Computed values

| Formula | Symmetry | System | Functional | Remark | Result |
|---|---|---|---|---|---|
| hydroxylated α-cristobalite SiO2(101) (single silanols, 4.9 OH/nm²) | - | band of the bend of OH bonded to Si (mixed with the Si-O stretch of OH bonded to Si; the lower in wavenumber of 2 such; one mode per cell) at the reacting site before the step O-SiMe3* + AlMe2(OiPr) → O-AlMe(OiPr)* + SiMe4 (earlier: SiMe3(NMe2) binds at O-H and loses NMe2 as HNMe2), slab model with a cell area of 1.6 nm² | r2SCAN+rVV10 | such values missed their lab check in r2SCAN+rVV10 | ω_harm 889 1/cm |
| hafnon (hafnium orthosilicate) | - | P at the Si position paired with an O vacancy, charge -3, C1 symmetry, local vibrational mode: the only one, mainly a stretch of O-P, in a phonon gap | r²SCAN | its lab check passed, but had no case like this; may lie within the host's longitudinal optical band | harmonic vibrational wavenumber 708 1/cm |
| (2×2)-O/Ru(0001), 0.25 ML in hcp hollow sites | - | band of the umbrella of CH3 bonded to three Ru (one mode per cell) at the reacting site after the step AlMe3 → AlMe2* + Me*, slab model with a cell area of 1.0 nm² | r2SCAN+rVV10 | such values missed their lab check in r2SCAN+rVV10; the product may have lower forms | ω_harm 1263 1/cm; harmonic wavenumber with deuterium substituted for hydrogen 938 1/cm |
| amorphous InGaZnO4 slab bearing 6.9 OH per square nanometer of surface | - | band of the twist of SiH2 bonded to two O (mixed with the bend of OH bonded to two Zn; one mode per cell) at the reacting site after the step O-H* + O-SiH3* → (O)2SiH2* + H2 (earlier: SiH3(NiPr2) binds at O-H and loses NiPr2 as HNiPr2), slab model with a cell area of 1.2 nm² | PBEsol | such values missed their lab check in r2SCAN+rVV10; one small patch, and a learned potential made the glass; the product may have lower forms | ω_harm 700 1/cm |
| HfZrO4 | Pc | N on O's site next to Si on Hf's site, polar orthorhombic phase, Hf and Zr in alternate (001) planes, charge -1, at a 4-fold site of O, C1 symmetry, local vibrational mode: the highest of 3, mainly a stretch of Si-N | PBEsol at r2SCAN's lattice | its lab check passed, but had no case like this | harmonic vibrational wavenumber 976 1/cm |
| bare Rh(111) surface | - | band of the skeletal bend at Mo bonded to five F and three Rh (mixed with the skeletal bend at Rh bonded to F and 9 Rh; skeletal bend at Rh bonded to F, Mo and 9 Rh; the lower in wavenumber of 2 such; one mode per cell) at the reacting site after the step MoF6 → MoF5* + F*, slab model with a cell area of 1.0 nm² | r2SCAN+rVV10 | such values missed their lab check in r2SCAN+rVV10; the product may have lower forms | ω_harm 310 1/cm |
| C-type yttria | - | Al at the Y position paired with Al at the Y position, charge 0, C1 symmetry, local vibrational mode: the 3rd highest of 3, mostly of atoms other than the defect's Al and Al | PBEsol at r2SCAN's lattice | its lab check passed, but had no case like this; the structure may be metastable in r2SCAN; may lie within the host's longitudinal optical band | harmonic vibrational wavenumber 608 1/cm |
| hydroxylated monoclinic HfO2(-111), with 2.3 terminal OH and 2.3 bridging OH per nm² | - | band of the bend of OH bonded to two Hf (the 5th highest in wavenumber of 6 such; one mode per cell) at the reacting site after the step O-H* + TaCl5 → O-TaCl4* + HCl, 1.3 nm² cell | r2SCAN+rVV10 | such values missed their lab check in r2SCAN+rVV10; the product may have lower forms; less sure, as it couples to atoms that were held | ω_harm 765 1/cm; harmonic wavenumber with deuterium substituted for hydrogen 564 1/cm |